Calculated properties

The (100) surface of β1-NiZn [P4/mmm] (no spin) was studied in r²SCAN, where its vacuum work function equals 4.0 eV.
Mn24HfSi7O32F16 [Cm] was studied in r2SCAN+U, where its maximum local moment m_max equals 4.23 μ_B, its saturation magnetisation μ_0M_s equals 0.00 T and its ferromagnetic stabilization energy relative to the lowest competing magnetic order equals -24 meV per magnetic atom.
Within r²SCAN, NaAs [P212121] is found to have a V/N of 24 Å³/atom.
Within r2SCAN+rVV10, the (011) surface of HgAlI4 [P-1] is found to have an E_surf of 0.2 J/m2.